{"formula": "diamond cubic Si", "case": "Al-Ga pair (Al(Si)–Ga(Si)), total spin moment of 0 μB in the 0 charge state and 1 μB in the -1 charge state", "xc": "DD-r2SCAN", "remark": "such barriers missed their lab check, and real ones can be far lower", "Marcus capture barrier (electron capture at charge 0) [eV]": 0.35, "Marcus capture barrier (hole capture at charge -1) [eV]": 0.04}